Calculated properties

Within MS2, Ti$_{5}$NiBPbSi (Pm, no. 6) (remark: doubtful: it includes the strain energy of another functional's geometry) is found to have an energy of mixing ΔE$_{mix}$ (reference states: Ti$_{5}$NiBSi$_{2}$ and Ti$_{5}$NiBPb$_{2}$, both in space group Amm2) of 21.63 meV/atom.